B at the Σ3 (112)[1-10] symmetric tilt grain boundary in fcc Ir, one solute atom per 0.72 nm² | DFT (PBEsol) (remark: the same calculation in r2SCAN missed its lab check) | segregation energy from an interstitial site in bulk Ir (negative if bound) (most stable site): -1.73 eV
C segregated to the Ir(111)/Ru(0001) coherent interface, interstitial solute at its most stable position, 0.77 nm² of interface per solute, lattices rotated 0° and matched at 1:1 surface cells, imposed ruthenium strains 0.5% and 0.5% | r2SCAN meta-GGA (remark: not checked against measurements; an idealized interface, with no sites tried inside the Ru) | segregation energy from an interstitial site in bulk Ir (negative if bound): -0.50 eV
N at the coincidence interface of Ir(111) with N-terminated TiN(111), one solute atom per 1.02 nm², matched at 16:13 surface cells, rotated by 13.9°, TiN strained by 0.8% and 0.8% | RPBE (remark: not checked against measurements; an idealized interface, with no sites tried inside the TiN) | segregation energy from an interstitial site in bulk Ir (negative if bound) (most stable site): -1.49 eV